We ran DFT-HSE06 on a pair made of a Cl atom occupying a C lattice site and a vanadium atom occupying a Si lattice site in 4H-SiC (4H polytype, charge +2, spin 1, on the quasi-cubic site of C and the quasi-cubic site of Si, about C3v symmetry, nucleus: Si with 4 C at 1.84 to 1.91 Å, 3.17 Å from the atom with the most spin, mean of 6 alike) (remark: the isotropic part lacks core polarization) and found that its Fermi-contact hyperfine coupling a for silicon-29 is -5.22 MHz and its anisotropic ²⁹Si hyperfine constant b (A∥ = a + 2b) is -0.50 MHz.